compound  space group  theory  resistivity from phonons at 300 K (in the basal plane) [μΩ cm]  resistivity from phonons at 300 K (along c) [μΩ cm]  electron-phonon coupling constant λ  electrons' mean free path at 300 K [nm]
SrLaCu2As2  P-3m1  r²SCAN  54.48  766.5  0.395  4.215